Crystal	Space group	Theory	Result
Ta$_{3}$B$_{4}$	Immm, #71	DFT (r2SCAN)	root mean square Fermi speed 0.78 ×10⁶ m/s; coupling weighted logarithmic mean phonon energy 30 meV; coupling weighted root mean square phonon energy 46 meV; lambda times mean square phonon energy 780 meV²; phonon energy below which half of lambda lies 22 meV; highest phonon energy 98 meV
NaCl-type BiY	-	PBEsol + SOC	root mean square Fermi speed 0.67 ×10⁶ m/s; states of both spins at Fermi level 0.19 per eV per atom; electron phonon coupling lambda 0.14; transport electron phonon coupling 0.15; phonon energy below which half of the transport coupling lies 17 meV; phonon energy below which half of the resistivity at 77 K lies 11 meV
Nb5Al2C3	R-3m	DFT (r2SCAN)	root mean square Fermi speed 0.45 ×10⁶ m/s; coupling weighted logarithmic mean phonon energy 30 meV; coupling weighted root mean square phonon energy 43 meV; lambda times mean square phonon energy 650 meV²; phonon energy below which half of lambda lies 25 meV; highest phonon energy 82 meV
TaW	Pm-3m	PBEsol + SOC	root mean square Fermi speed 0.69 ×10⁶ m/s; coupling weighted logarithmic mean phonon energy 15 meV; coupling weighted root mean square phonon energy 17 meV; lambda times mean square phonon energy 120 meV²; phonon energy below which half of lambda lies 17 meV; highest phonon energy 25 meV
Ti$_{4}$SiN$_{2}$	Cmcm, #63	DFT (r2SCAN)	root mean square Fermi speed 0.29 ×10⁶ m/s; coupling weighted logarithmic mean phonon energy 31 meV; coupling weighted root mean square phonon energy 39 meV; lambda times mean square phonon energy 600 meV²; phonon energy below which half of lambda lies 30 meV; highest phonon energy 74 meV
GaNb$_{4}$C$_{3}$	P6$_{3}$/mmc, #194	DFT (r2SCAN)	root mean square Fermi speed 0.46 ×10⁶ m/s; coupling weighted logarithmic mean phonon energy 29 meV; coupling weighted root mean square phonon energy 41 meV; lambda times mean square phonon energy 690 meV²; phonon energy below which half of lambda lies 25 meV; highest phonon energy 82 meV
In$_{3}$AgSr$_{2}$	Cm, #8	DFT (r2SCAN)	root mean square Fermi speed 0.50 ×10⁶ m/s; coupling weighted logarithmic mean phonon energy 8.4 meV; coupling weighted root mean square phonon energy 10 meV; lambda times mean square phonon energy 43 meV²; phonon energy below which half of lambda lies 8.2 meV; highest phonon energy 19 meV
SnAuCu	I4/mmm, #139	DFT (r2SCAN)	root mean square Fermi speed 1.14 ×10⁶ m/s; coupling weighted logarithmic mean phonon energy 7.5 meV; coupling weighted root mean square phonon energy 10 meV; lambda times mean square phonon energy 48 meV²; phonon energy below which half of lambda lies 6.9 meV; highest phonon energy 24 meV
CaAuBi	F-43m	PBEsol + SOC	root mean square Fermi speed 0.62 ×10⁶ m/s; states of both spins at Fermi level 0.10 per eV per atom; electron phonon coupling lambda 0.08; transport electron phonon coupling 0.08; phonon energy below which half of the transport coupling lies 11 meV; phonon energy below which half of the resistivity at 77 K lies 9.9 meV
La3Pt2CuIn3	P-62m	DFT (r2SCAN)	root mean square Fermi speed 0.46 ×10⁶ m/s; coupling weighted logarithmic mean phonon energy 10 meV; coupling weighted root mean square phonon energy 12 meV; lambda times mean square phonon energy 54 meV²; phonon energy below which half of lambda lies 10 meV; highest phonon energy 22 meV
shandite-type Pb$_{2}$Rh$_{3}$Se$_{2}$	-	PBEsol + SOC	root mean square Fermi speed 0.35 ×10⁶ m/s; coupling weighted logarithmic mean phonon energy 9.9 meV; coupling weighted root mean square phonon energy 14 meV; lambda times mean square phonon energy 100 meV²; phonon energy below which half of lambda lies 8.4 meV; highest phonon energy 34 meV
SnPdTb	Pnma, #62	DFT (r2SCAN)	root mean square Fermi speed 0.52 ×10⁶ m/s; coupling weighted logarithmic mean phonon energy 9.5 meV; coupling weighted root mean square phonon energy 11 meV; lambda times mean square phonon energy 56 meV²; phonon energy below which half of lambda lies 9.4 meV; highest phonon energy 24 meV
Al$_{4}$GaAu$_{3}$Y$_{2}$	P$\bar{4}$m2, #115	PBEsol + SOC	root mean square Fermi speed 0.66 ×10⁶ m/s; coupling weighted logarithmic mean phonon energy 11 meV; coupling weighted root mean square phonon energy 18 meV; lambda times mean square phonon energy 130 meV²; phonon energy below which half of lambda lies 11 meV; highest phonon energy 46 meV
Nd$_{5}$Sb$_{3}$	P6$_{3}$/mcm, #193	DFT (r2SCAN)	root mean square Fermi speed 0.32 ×10⁶ m/s; coupling weighted logarithmic mean phonon energy 11 meV; coupling weighted root mean square phonon energy 12 meV; lambda times mean square phonon energy 60 meV²; phonon energy below which half of lambda lies 10 meV; highest phonon energy 20 meV
PdBaAs	P$\bar{6}$m2, #187	DFT (r2SCAN)	root mean square Fermi speed 0.63 ×10⁶ m/s; coupling weighted logarithmic mean phonon energy 10 meV; coupling weighted root mean square phonon energy 12 meV; lambda times mean square phonon energy 77 meV²; phonon energy below which half of lambda lies 9.7 meV; highest phonon energy 25 meV
TbAu2Al2	P4/nmm	DFT (r2SCAN)	root mean square Fermi speed 0.75 ×10⁶ m/s; coupling weighted logarithmic mean phonon energy 11 meV; coupling weighted root mean square phonon energy 17 meV; lambda times mean square phonon energy 130 meV²; phonon energy below which half of lambda lies 9.3 meV; highest phonon energy 44 meV
NbTe$_{3}$	Cmcm, #63	PBEsol + SOC	root mean square Fermi speed 0.42 ×10⁶ m/s; coupling weighted logarithmic mean phonon energy 12 meV; coupling weighted root mean square phonon energy 16 meV; lambda times mean square phonon energy 110 meV²; phonon energy below which half of lambda lies 12 meV; highest phonon energy 29 meV
Zn$_{3}$LaGe	Cmcm, #63	DFT (r2SCAN)	root mean square Fermi speed 0.73 ×10⁶ m/s; coupling weighted logarithmic mean phonon energy 12 meV; coupling weighted root mean square phonon energy 15 meV; lambda times mean square phonon energy 85 meV²; phonon energy below which half of lambda lies 13 meV; highest phonon energy 29 meV
Heusler ScNi2Sn	Fm-3m	PBEsol + SOC	root mean square Fermi speed 0.37 ×10⁶ m/s; coupling weighted logarithmic mean phonon energy 12 meV; coupling weighted root mean square phonon energy 14 meV; lambda times mean square phonon energy 96 meV²; phonon energy below which half of lambda lies 11 meV; highest phonon energy 32 meV
Ba2ZnIn3	Cm	DFT (r2SCAN)	root mean square Fermi speed 0.49 ×10⁶ m/s; coupling weighted logarithmic mean phonon energy 8.9 meV; coupling weighted root mean square phonon energy 10 meV; lambda times mean square phonon energy 45 meV²; phonon energy below which half of lambda lies 9.1 meV; highest phonon energy 18 meV
Ga$_{4}$Pt$_{2}$Ba	Immm, #71	DFT (r2SCAN)	root mean square Fermi speed 0.76 ×10⁶ m/s; coupling weighted logarithmic mean phonon energy 12 meV; coupling weighted root mean square phonon energy 15 meV; lambda times mean square phonon energy 89 meV²; phonon energy below which half of lambda lies 12 meV; highest phonon energy 26 meV
Ta$_{2}$Si	I4/mcm, #140	DFT (r2SCAN)	root mean square Fermi speed 0.41 ×10⁶ m/s; coupling weighted logarithmic mean phonon energy 15 meV; coupling weighted root mean square phonon energy 19 meV; lambda times mean square phonon energy 150 meV²; phonon energy below which half of lambda lies 15 meV; highest phonon energy 55 meV
Ga$_{6}$ZnLa	P4/mmm, #123	DFT (r2SCAN)	root mean square Fermi speed 1.01 ×10⁶ m/s; coupling weighted logarithmic mean phonon energy 10 meV; coupling weighted root mean square phonon energy 14 meV; lambda times mean square phonon energy 90 meV²; phonon energy below which half of lambda lies 9.4 meV; highest phonon energy 31 meV
HfScN$_{2}$	P4/mmm, #123	PBEsol + SOC	root mean square Fermi speed 0.98 ×10⁶ m/s; coupling weighted logarithmic mean phonon energy 38 meV; coupling weighted root mean square phonon energy 48 meV; lambda times mean square phonon energy 900 meV²; phonon energy below which half of lambda lies 40 meV; highest phonon energy 75 meV
YZn3	Pnma	DFT (r2SCAN)	root mean square Fermi speed 0.49 ×10⁶ m/s; coupling weighted logarithmic mean phonon energy 13 meV; coupling weighted root mean square phonon energy 15 meV; lambda times mean square phonon energy 92 meV²; phonon energy below which half of lambda lies 13 meV; highest phonon energy 27 meV
BaAuAl2	Cmcm	PBEsol + SOC	root mean square Fermi speed 0.56 ×10⁶ m/s; coupling weighted logarithmic mean phonon energy 14 meV; coupling weighted root mean square phonon energy 19 meV; lambda times mean square phonon energy 130 meV²; phonon energy below which half of lambda lies 17 meV; highest phonon energy 41 meV
BiAgPd$_{2}$	Fm$\bar{3}$m, #225	DFT (r2SCAN)	root mean square Fermi speed 0.84 ×10⁶ m/s; coupling weighted logarithmic mean phonon energy 5.2 meV; coupling weighted root mean square phonon energy 7.6 meV; lambda times mean square phonon energy 35 meV²; phonon energy below which half of lambda lies 5.6 meV; highest phonon energy 18 meV
Ti$_{6}$C$_{2}$N	P4$_{2}$/mnm, #136	DFT (r2SCAN)	root mean square Fermi speed 0.35 ×10⁶ m/s; coupling weighted logarithmic mean phonon energy 32 meV; coupling weighted root mean square phonon energy 40 meV; lambda times mean square phonon energy 590 meV²; phonon energy below which half of lambda lies 30 meV; highest phonon energy 86 meV
CuPt$_{7}$	Fm$\bar{3}$m, #225	DFT (r2SCAN)	root mean square Fermi speed 0.50 ×10⁶ m/s; coupling weighted logarithmic mean phonon energy 11 meV; coupling weighted root mean square phonon energy 13 meV; lambda times mean square phonon energy 77 meV²; phonon energy below which half of lambda lies 12 meV; highest phonon energy 26 meV
NiNdSi$_{2}$	Cmcm, #63	DFT (r2SCAN)	root mean square Fermi speed 0.59 ×10⁶ m/s; coupling weighted logarithmic mean phonon energy 22 meV; coupling weighted root mean square phonon energy 26 meV; lambda times mean square phonon energy 270 meV²; phonon energy below which half of lambda lies 20 meV; highest phonon energy 48 meV
Ti4CN	P21/c	DFT (r2SCAN)	root mean square Fermi speed 0.33 ×10⁶ m/s; coupling weighted logarithmic mean phonon energy 33 meV; coupling weighted root mean square phonon energy 40 meV; lambda times mean square phonon energy 560 meV²; phonon energy below which half of lambda lies 31 meV; highest phonon energy 87 meV
Al$_{5}$Au$_{2}$Sr	Immm, #71	DFT (r2SCAN)	root mean square Fermi speed 0.82 ×10⁶ m/s; coupling weighted logarithmic mean phonon energy 17 meV; coupling weighted root mean square phonon energy 22 meV; lambda times mean square phonon energy 170 meV²; phonon energy below which half of lambda lies 19 meV; highest phonon energy 51 meV